Calculated properties

crystal; case; method; remark; result
clean, fully strained Ge0.875Sn0.125(001)-2×1, lattice-matched in plane to Ge (strain −1.9%); reaction SiH2Cl2(g) → SiHCl2* + H* (dissociative adsorption) at the two atoms of one dimer (bare Ge and bare Ge), slab model with a 2.56 nm² lateral cell; RPBE//r²SCAN+rVV10; "not checked against measurements; one random arrangement of the alloy"; "binding energy before reaction (negative if bound) 0.25 eV; ΔE_rxn from the separated reactants to the product -0.78 eV"
amorphous In-Ga oxide (In:Ga = 3:1); "O atom (neighbours Ga at 1.84 Å (which has 4 O), In at 2.17 Å (5 O), In at 2.25 Å (5 O), In at 2.42 Å (5 O); 3.09 Å from the defect) at an O vacancy (charge +1; the missing O was bonded to 4 In; nearest metals In at 2.0 Å, In at 2.2 Å, In at 2.3 Å, In at 3.0 Å and Ga at 3.2 Å)"; HSE06 on r²SCAN geometries; "not checked against measurements; a learned potential made the glass; it may ionize in a larger cell; this form is never the stable one in HSE06"; "¹⁷O Fermi contact term -89.0 MHz; ¹⁷O HFC tensor principal value of least magnitude -79.0 MHz; intermediate-magnitude ¹⁷O A-tensor principal component -79.0 MHz; principal ¹⁷O hyperfine coupling constant of largest magnitude -109 MHz"
thermal ALD of Al3Ta on Al-terminated Al3Ta(110) from TaCp(CO)4, then AlH(CH3)2; doses: 10 Pa for 2 s then 100 Pa for 10 s, with 5 s purges; a mean-field microkinetic model on rev-vdW-DF2 (worse than guessing on published processes); "this model missed its lab check; the model has no sink for the precursor's carbon, so any that stays limits growth; the cycles deposit an excess of the co-reactant's metal, with solid Al4C3 favoured; the co-reactant alone keeps depositing its own metal"; "net Al atom uptake per ALD cycle at 300 °C 380 atoms/nm²; net Ta atom uptake per ALD cycle at 300 °C 0.00 atoms/nm²; net Al atom uptake per ALD cycle at 400 °C 20000 atoms/nm²; net Ta atom uptake per ALD cycle at 400 °C 0.00 atoms/nm²"
amorphous SiO2 with 4.1 OH per nm²; gain peak (mostly the antisymmetric deformation of CH3 bonded to Si) in the infrared difference spectrum (after less before, reacting groups only, field normal to the surface, 20 cm-1 line width) of the step O-H* + SiMe3(NMe2) → O-SiMe2(NMe2)* + CH4, 1.5 nm² cell; r²SCAN+rVV10; "such values missed their lab check in r2SCAN+rVV10; one small patch, and a learned potential made the glass; noisy force constants; the product may have lower forms"; harmonic wavenumber 1450 cm^-1
silicon (100) surface, 2×1 dimer reconstruction, with one hydrogen atom on each dimer atom; reaction Si-H* + Si2Cl6 → Si-Si(SiCl3)Cl2* + HCl, 1.18 nm² of surface per supercell; r²SCAN+rVV10; -; "H–Cl separation at the saddle point for the bond that forms 1.88 Å; Si-Si separation at the saddle point (bond formed in the reaction) 2.73 Å; d_TS(Si–H) of the bond cleaved in the reaction 1.74 Å; d_TS(Si–Cl) of the bond cleaved in the reaction 2.93 Å; lower limit of the transition-state imaginary frequency 526 cm^-1"
pristine Pt(111); reaction aniline → NHPh* + H* (by N-H scission), 1.07 nm² of surface per supercell; rev-vdW-DF2//r²SCAN+rVV10; "r2SCAN+rVV10 missed its lab check on barriers; its electronic state is in doubt"; "activation energy from the adsorbed state 1.06 eV; transition-state energy referenced to the reactants at infinite separation -1.11 eV"
sinoite (Si2N2O); vacancy–vacancy complex (VO–VSi), charge state -2; r2SCAN; the vacancy's electrons may be shared out unevenly; "avg. Bader charge (2 Si sites, 3.3 Å from defect center) 3.11 e; Bader partial charge q on one silicon atom lying 3.5 Å from the defect center 3.10 e; avg. Bader charge (2 N sites, 3.5 Å from defect center) -2.29 e; Bader partial charge q on one silicon atom lying 3.8 Å from the defect center 3.13 e"
Cu in place of one Si atom in the top plane of the Mo/Si-terminated tetragonal MoSi2(110) surface; -; rev-vdW-DF2; -; "vertical position of Cu above the clean surface's outermost atoms 0.20 Å; off-center displacement of Cu 0.20 Å; nearest-neighbor Cu–Si distance 2.54 Å; nearest-neighbor Cu–Mo distance 2.70 Å; Bader effective charge of Cu -0.07 e; greatest distance moved by a host atom 0.08 Å"